Computed values

Compound  Functional  Remark  Migration barrier along the easiest direction, referenced to bulk [eV]  Migration barrier in the easiest direction minus the bulk's, plus the segregation energy [eV]
diffusion of the interstitial Cl along the Σ7 (21-30) twin boundary in WC-type TaN  RPBE  not checked against measurements; a path might leave an antisite behind; the defect's lowest form includes an antisite, and might come apart; some host atoms leave their sites in the lowest form  -1.09  -8.98